DFT results

compound  space group  system  method  remark  average volume per atom [Å^3/atom]
InYScAl  F-43m  -  HSE06 hybrid DFT  -  22.9
MoPd4  No. 166  -  TM  -  14.8
CsH2I  Pmmn  -  r²SCAN+D3(BJ)  -  30.6
Cd2ZnS2Te  P3m1  -  r2SCAN meta-GGA  -  26.4
Mg4VO5  No. 87  -  HSE06 hybrid DFT  not the ground state  9.5
Zn2SnPbSb4  No. 82  at 6 GPa  DFT-LDA  -  28.5
La2Lu2S4TeSe  C2  -  HISS  -  30.8
NiPt5Cu4Ga2  No. 12  -  r2SCAN meta-GGA  -  13.4